Compound & Space group & Case & Method & Result & expt. \\
\hline
PbTiBa$_{2}$O$_{6}$ & Amm2 & - & MACE-MPA-0 (machine-learned potential) & cell volume per atom 15.3 Å³/atom & - \\
NiPt$_{2}$CoSi$_{2}$ & R3m & under an applied pressure of 3 GPa & WC & computed bandgap energy 0.00 eV & - \\
Sn2Ge5Se7 & C2/m & -1% uniaxial strain along [001] & PBEsol & ΔE vs. the undeformed cell 0.455 meV/atom; σ (uniaxial, tension positive) -0.586 GPa & - \\
Se & Pmma & - & PBEsol & theoretical density 5.946 g/cm^3; mean nearest-neighbour distance 2.652 Å; a-axis length 7.888 Å; lattice constant b 2.769 Å; c-axis length 4.039 Å; average distance from the Se site to its 6 nearest neighbors 2.808 Å & Se (grey, P3121): density = 4.82 g/cm³ (293 K) \\
ordered Mg$_{0.5}$Zn$_{0.5}$Se & R-3m & - & PBEsol & cell volume per atom 19.3 Å³/atom & - \\
Sc3GaN4 & P4/mmm & +1.2% shear strain between [100] and [001] & r2SCAN & ΔE vs. the undeformed cell 0.842 meV/atom; σ$_{shear}$ 2.054 GPa & - \\
PdZrSi$_{2}$ & Pmc2$_{1}$ & - & WC & density of states within about 0.2 eV of the Fermi energy 0.507 states/eV per atom & - \\
ordered CdSe$_{0.5}$Te$_{0.5}$ & R3m & -1.2% (0001) biaxial strain & PBE & a-axis length 4.479 Å; c-axis length 22.41 Å; theoretical density 5.520 g/cm^3; mean nearest-neighbour distance 2.719 Å; d$_{min}$(Cd–first shell) 2.675 Å; largest Cd–ligand distance in the first coordination shell 2.858 Å & - \\